Simulation summary

Zr2Ru3PdSi3(110) in Amm2, No. 38, 5.3-Å-thick slab by r2SCAN → density of states within about 0.2 eV of the Fermi level 0.533 states/eV per atom
L12 Pt3Al by MS1 → density of states within about 0.4 eV of the Fermi level 0.511 states/eV per atom
BaSr5O6 in C2/m by r2SCAN → formation energy -2.96 eV per atom
MnFe3PtPd, (110) film, about 8 Å thick (on the ordered crystal's own axes) by PBEsol (remark: doubtful) → lattice constant a 4.512 Å, lattice constant b 7.799 Å, mean distance to the nearest neighbour 2.500 Å, height between the outermost atoms 6.579 Å
Yb4Rh7As6 in Im-3m, No. 229, neutral v_Yb, 34-atom host supercell by optPBE-vdW (remark: 4f moments left out) → density of states within about 0.4 eV of the Fermi level 0.435 states/eV per atom, largest spin moment on one atom 0.000 μB
Bi2Ti4O11 in P-1, P substituting for O (site 5 of 6), 1 in 22 by r2SCAN+D3(BJ) → substitution energy 7.23 eV
InGa3N2As2 in Pm, No. 6, neutral As_i, 32-atom host supercell by HSE06 → density of states within about 0.4 eV of the Fermi level 0.123 states/eV per atom
CaZnPtGe2(100) in I-4m2, No. 119, 6.2-Å-thick slab by PET-OMat-S (machine-learned potential) → surface energy 0.79 J/m²